Computed values

| crystal | symmetry | method | remark | result |
|---|---|---|---|---|
| Li11Fe2N7 | C2, monoclinic | r²SCAN | - | largest atomic magnetic moment 1.95 μB; volume magnetization μ0M 0.00 T; energy advantage of parallel spin alignment over the best alternative arrangement -80 meV per magnetic atom |
| Li4Fe3GaO8 | R-3m, rhombohedral | r²SCAN+U | - | largest atomic magnetic moment 4.00 μB; volume magnetization μ0M 0.00 T; energy advantage of parallel spin alignment over the best alternative arrangement -3 meV per magnetic atom |
| EuAgSb | P63/mmc | r²SCAN | - | largest atomic magnetic moment 6.92 μB; volume magnetization μ0M 1.00 T; abs((N_↑ − N_↓)/(N_↑ + N_↓)) at EF 99 %; energy advantage of parallel spin alignment over the best alternative arrangement 6 meV per magnetic atom |
| CoSe | P-3m1 | r²SCAN | - | largest atomic magnetic moment 2.06 μB; volume magnetization μ0M 0.00 T; energy advantage of parallel spin alignment over the best alternative arrangement -258 meV per magnetic atom |
| BeCrF3 | Pm-3m, cubic | r²SCAN | - | largest atomic magnetic moment 4.26 μB; volume magnetization μ0M 0.00 T; abs((N_↑ − N_↓)/(N_↑ + N_↓)) at EF 0.0 %; energy advantage of parallel spin alignment over the best alternative arrangement -18 meV per magnetic atom |
| Ti3S2Br4 | Cm | r²SCAN | - | largest atomic magnetic moment 1.02 μB |
| vanadium(III) oxyfluoride | Pmn21, orthorhombic | r²SCAN+rVV10 | - | largest atomic magnetic moment 1.52 μB; volume magnetization μ0M 0.72 T; abs((N_↑ − N_↓)/(N_↑ + N_↓)) at EF 100 %; energy advantage of parallel spin alignment over the best alternative arrangement 4 meV per magnetic atom |
| Li5Ni2F12 | C2 | r²SCAN+U | the magnetic order is undecided | largest atomic magnetic moment 0.92 μB; volume magnetization μ0M 0.07 T; energy advantage of parallel spin alignment over the best alternative arrangement 0.0 meV per magnetic atom |
| CaNi5 | P6/mmm, hexagonal | PBE | - | largest atomic magnetic moment 0.52 μB; volume magnetization μ0M 0.32 T; abs((N_↑ − N_↓)/(N_↑ + N_↓)) at EF 63 %; energy advantage of parallel spin alignment over the best alternative arrangement 10 meV per magnetic atom |
| ZnFeInO4 | P2/m, monoclinic | r²SCAN+U+rVV10 | - | largest atomic magnetic moment 3.83 μB; volume magnetization μ0M 0.00 T; energy advantage of parallel spin alignment over the best alternative arrangement -117 meV per magnetic atom |
| Sc3Os2B | Fd-3m, cubic | r²SCAN | - | largest atomic magnetic moment 0.06 μB; volume magnetization μ0M 0.06 T; abs((N_↑ − N_↓)/(N_↑ + N_↓)) at EF 19 %; energy advantage of parallel spin alignment over the best alternative arrangement 10 meV per magnetic atom |
| Na2V3O5 | Cm, monoclinic | r²SCAN+U | - | largest atomic magnetic moment 1.80 μB; volume magnetization μ0M 0.00 T; abs((N_↑ − N_↓)/(N_↑ + N_↓)) at EF 0.0 %; energy advantage of parallel spin alignment over the best alternative arrangement -99.5 meV per magnetic atom |
| PtAu | R3m, rhombohedral | r²SCAN | - | largest atomic magnetic moment 0.15 μB; volume magnetization μ0M 0.04 T; abs((N_↑ − N_↓)/(N_↑ + N_↓)) at EF 3 %; energy advantage of parallel spin alignment over the best alternative arrangement 0.0 meV per magnetic atom |
| Mn2MoCl7 | C2, monoclinic | r²SCAN+rVV10 | the magnetic order is undecided | largest atomic magnetic moment 4.41 μB; volume magnetization μ0M 0.00 T; energy advantage of parallel spin alignment over the best alternative arrangement -33.1 meV per magnetic atom |
| K2FeSbSe4 | C2/m, monoclinic | r²SCAN+rVV10 | - | largest atomic magnetic moment 3.33 μB; volume magnetization μ0M 0.00 T; energy advantage of parallel spin alignment over the best alternative arrangement -570 meV per magnetic atom |
| RbCuRu2O6 | Cmcm, orthorhombic | r²SCAN+rVV10 | - | largest atomic magnetic moment 0.63 μB; volume magnetization μ0M 0.01 T; abs((N_↑ − N_↓)/(N_↑ + N_↓)) at EF 34 %; energy advantage of parallel spin alignment over the best alternative arrangement -9 meV per magnetic atom |